## HfTiSi4 (space group F222), neutral C interstitial, 36-atom cell
GGA-PBEsol results
greatest distance moved by any host atom: 0.282 Å

## LaB4C2 (space group P4/mmm), neutral B-on-C antisite, supercell size: 28 atoms
DFT-LDA results
greatest distance moved by any host atom: 0.096 Å